Simulation summary

NiSrSi2(10-10) slab (R-3m, rhombohedral), 5.6 Å thick film
functional: DFT (r2SCAN)
surface formation energy: 1.31 J/m^2

AuZr4As(101) slab (P4/mcc, tetragonal), 4.2 Å thick film
functional: HSE12s+SOC
remark: doubtful: it includes the strain energy of another functional's geometry
surface formation energy: 1.63 J/m^2

Al2CuSc3(101) slab (P4/mmm, tetragonal), 12.3 Å thick film
functional: hybrid DFT (HSE06)
remark: doubtful: it includes the strain energy of another functional's geometry
surface formation energy: 1.64 J/m^2

Zn4CuAu2 (R-3m, rhombohedral)
functional: BLYP
density of states within about 0.2 eV of the Fermi energy: 0.276 states/eV per atom

GaFeSc4(010) slab (C2/c, monoclinic), 11.5 Å thick film
functional: DFT (r2SCAN)
work function Φ: 3.34 eV

BaFe2B2O7 (R32), S substituting for O (2-fold site), 1 in 28
functional: DFT (r2SCAN)
remark: not the ground state
cell parameter a: 5.128 Å
cell parameter along the c axis: 25.73 Å
average distance from the impurity site to the 2 nearest atoms: 2.224 Å
change in cell volume per atom: -0.402 %

Ta2Nb4As3P3 (C2), Sb substituting for P (next to 3 Nb and 3 Ta), 1 in 9
functional: r²SCAN+D3(BJ)-ATM
substitution energy E_sub: 2.55 eV

Ag3Ti4(110) slab (I4/mmm, tetragonal), 10.2 Å thick film
functional: DFT (PBEsol)
density of states within about 0.2 eV of the Fermi energy: 1.214 states/eV per atom